r2SCAN molecular dynamics run on α-cristobalite SiO2(101) with 4.9 single silanols per nm², recoil ejection of Si(OH) from the surface, entire Si(OH) fragment knocked perpendicularly away from the surface, initially held by 3 Si–O bonds with its Si atom 1.59 Å lower than the highest atom, lateral cell area 1.63 nm², 0 K (remark: not checked against measurements; a weaker kick already tears the group apart; the threshold for a recoil of one of its atoms alone could be quite different) finished: threshold recoil energy = 24.7 eV, ratio of the threshold recoil energy to the frozen-atom removal energy = 1.53
r2SCAN molecular dynamics run on Cl-passivated 2×1 Si(100) surface with each dimer atom capped by a single Cl, recoil ejection of Cl from the surface, kick 50° from the outward normal at a random open azimuth to the Cl atom, which has 1 Cl-Si bond to the surface and is outermost, 1.18 nm² cell at 0 K (remark: this method missed its lab check on differences between elements' cohesive energies) finished: threshold recoil energy = 5.70 eV, ratio of the threshold recoil energy to the frozen-atom removal energy = 1.40
r2SCAN molecular dynamics run on clean monoclinic HfO2(-111) surface, recoil ejection of O from the surface, kick 25° from the outward normal at a random open azimuth to the O atom, which has 2 O-Hf bonds to the surface and is outermost, 1.31 nm² cell at 0 K (remark: not checked against measurements) finished: threshold recoil energy = 10.9 eV, ratio of the threshold recoil energy to the frozen-atom removal energy = 1.11